Mg2Be2ZnTe5 (R3m) by GGA-PBEsol => electronic density of states near the Fermi level (within about 0.2 eV) 0.253 states/eV per atom
rhombohedral BiLaSbY (R3m, No. 160) by HSE06 hybrid DFT => V/N 33.0 Å³/atom
C54 Si2Ti (Fddd, No. 70), applied [100]–[001] shear of +0.75% by GGA-PBEsol => electronic density of states near the Fermi level (within about 0.2 eV) 0.366 states/eV per atom, energy difference ΔE with respect to the unstrained lattice 0.293 meV atom⁻¹, tangential stress 0.884 GPa
cubic PtSnZr6 (Pm-3, No. 200) by GGA-PBEsol => V/N 20.4 Å³/atom
orthorhombic BiCu2In3 (Fmm2, No. 42) by PET-OMat-S (machine-learned potential) => V/N 21.6 Å³/atom
cubic Ag3Zr (Pm-3m, No. 221), keeping the VAg3 lattice by r2SCAN+SOC => electronic density of states near the Fermi level (within about 0.2 eV) 1.298 states/eV per atom
triclinic CuO8P2Zn2 (P-1, No. 2), (100) plane strained biaxially by -3.6% by HSE06 hybrid DFT => longest O–X distance (X = first-shell neighbor) 1.549 Å, strain component in the direction normal to (100) 2.470 %
hexagonal AsBeNa (P6_3/mmc, No. 194) by r2SCAN meta-GGA => static dielectric constant κ 10.9